DFT results

| Formula | Symmetry | Functional | Bulk modulus K [GPa] |
|---|---|---|---|
| TlTi<sub>2</sub>TaS<sub>6</sub> | P-31m | r2SCAN | 36 |
| Co<sub>3</sub>SeS | R3 | r2SCAN | 72 |
| Bi<sub>4</sub>Nb<sub>10</sub>TcTeO<sub>36</sub> | P1 | r2SCAN | 96 |
| InAlP<sub>2</sub> | P-4m2 | r2SCAN+rVV10 | 81 |
| Nb<sub>6</sub>AgBi | Cmcm | r2SCAN | 110 |
| TaVO<sub>5</sub> | P4/n | r2SCAN+U+rVV10 | 61 |
| TiNi8InGa6 | P4/mmm | r2SCAN+rVV10 | 176 |
| Ta<sub>4</sub>NbC<sub>5</sub> | P-3m1 | r2SCAN | 333 |
| CaHf<sub>2</sub>GeO<sub>7</sub> | Cmcm | r2SCAN | 212 |
| Mg<sub>4</sub>CdTe<sub>5</sub> | I-4 | r2SCAN | 38 |
| Cu<sub>2</sub>CdSiS<sub>4</sub> | Pc | r2SCAN | 78 |
| Hf<sub>2</sub>TiVTe<sub>2</sub> | P4mm | r2SCAN+D4 | 50 |
| cesium tungstate | Pnma | r2SCAN+rVV10 | 26 |
| potassium stannate | Pnma | r2SCAN | 52 |
| Li3GdN2 | Ia-3 | r2SCAN+rVV10 | 84 |
| LuScMg4Rh4 | Cmmm | r2SCAN | 89 |
| K<sub>8</sub>FeW<sub>3</sub>O<sub>16</sub> | P2/m | r2SCAN+U | 32 |
| Hf<sub>3</sub>Bi<sub>2</sub>N<sub>2</sub> | R-3m | r2SCAN+D4 | 71 |
| HfAl | P4/mmm | r2SCAN | 118 |
| BaAl<sub>2</sub>Te<sub>4</sub> | Fddd | r2SCAN+rVV10 | 28 |
| Nd<sub>2</sub>NiGeO<sub>6</sub> | P2<sub>1</sub>/c | r2SCAN | 177 |
| Th<sub>2</sub>CAs | P6<sub>3</sub>/mmc | r2SCAN+rVV10 | 125 |
| Na<sub>3</sub>SrTa<sub>4</sub>O<sub>12</sub> | Im-3 | r2SCAN | 150 |
| ScInTe<sub>3</sub> | Pnma | r2SCAN | 21 |